Computed values

DFT-r2SCAN predicts that a (101)-oriented Cu₂Sr₅O₈ surface (space group I4/mmm) (outermost layer a half-occupied layer of O, subsurface 2 Sr) has a height of occupied surface states above the valence-band maximum (VBM) of 0.33 eV and a mean of the two principal surface stresses (tension positive) of 1.2 N/m. DFT-r2SCAN predicts that a (010)-oriented alpha-PbO2-type MgF₂ surface (outermost layer 2 F, subsurface Mg) has a height of occupied surface states above the valence-band maximum (VBM) of 0.35 eV, an empty surface state depth below EC of 0.41 eV and a mean of the two principal surface stresses (tension positive) of 0.4 N/m.